According to a collision-limit estimate on CCSD(T)//PBE0-D3(BJ), the gas-phase reaction Si2Cl6 → SiCl3 + SiCl3 (remark: not checked against measurements) has a log10 of an upper bound on the high-pressure rate constant in s⁻¹ (200 °C) of -16.0, a log10 of an upper bound on the high-pressure rate constant in s⁻¹ (300 °C) of -9.7 and a log10 of an upper bound on the high-pressure rate constant in s⁻¹ (400 °C) of -5.3.
At the ωB97X-D3(BJ) level, gaseous ZrH2⁻ (doublet, anion of: zirconium dihydride) shows a Hirshfeld charge on the Zr atom of -0.45 e, a Hirshfeld charge on each H atom of -0.27 e, a Hirshfeld spin population on the Zr atom of 1.00 and a Hirshfeld spin population on each H atom of 0.00.
According to r²SCAN on r²SCAN+rVV10 geometries, intact adsorbed HfBr4 on α-cristobalite SiO2(101) with 4.9 single silanols per nm² (coverage 0.61 per nm²) has a shift of the vacuum level by the adsorbate (relative to the adsorbate-free surface) of 0.66 eV.
At the r²SCAN ΔSCF on r²SCAN+rVV10 geometries level, a surface Al atom (bonded to 3 O and F, and to F of the adsorbate; 3.2 Å below the adsorbate-free surface's top heavy atom) beside reacted XeF2 (split into Xe (with no bond to the surface) and 2 × F (on Al)) on amorphous Al2O3 with 7.2 F atoms/nm² (adsorbed at an areal density of 0.90/nm²) (remark: its lab check passed, but had no case like this; one small patch, and a learned potential made the glass; the surface is metastable, as it has a lower form; its calibration, in a metal, may not carry over; other products may be lower) shows a core-level Al 2p3/2 binding energy (from the vacuum level of the adsorbate-free surface, calibrated to one measured line) of 82.21 eV.